Calculated properties

At the PBEsol level, SnPbMg2Se2Te2 (P3m1) (-3% biaxial strain in the (0001) plane, other dimensions held) shows a calculated minimum direct band gap of 1.517 eV.

At the LDA level, C14H4S12 (P-1) (at 4 GPa) shows a calculated minimum direct band gap of 0.516 eV.

As measured, unstrained O3W (P21/c) has a smallest direct gap of 3.5 eV (direct optical gap, photoelectrochemical). At the r2SCAN level, O3W (Pbcn, No. 60) (+1.2% uniaxial strain along [001]) shows a calculated minimum direct band gap of 1.984 eV.

At the HSE06 level, Mg2ZnS2Se (Cmc21) shows a calculated minimum direct band gap of 3.850 eV.

At the LDA level, O12Tl6W (R-3, No. 148) shows a calculated minimum direct band gap of 0.234 eV.

According to B3PW91, C4H9N5 (C2/c) (-1.5% biaxial strain in the (001) plane) has a calculated minimum direct band gap of 7.279 eV.

At the r2SCAN level, Bi2CN2O2 (P63/mmc, No. 194) shows a calculated minimum direct band gap of 2.564 eV.

According to DD-r2SCANH, AsK3P2 (C2/c, No. 15) (+0.8% uniaxial strain along [100]) has a calculated minimum direct band gap of 1.550 eV.

According to N12-SX, Cd3S4Se2Sn3 (C2/m, No. 12) has a calculated minimum direct band gap of 1.127 eV.

At the LDA level, Cl4H2Si2 (P21/c, No. 14) (+1.5% uniaxial strain along [001]) shows a calculated minimum direct band gap of 4.327 eV.

According to HSE06, ordered PtSnMo0.5W0.5S6 (C2, No. 5) has a calculated minimum direct band gap of 0.681 eV.

According to RS-DDH, I4Li2Mg (Cmmm, No. 65) has a calculated minimum direct band gap of 5.208 eV.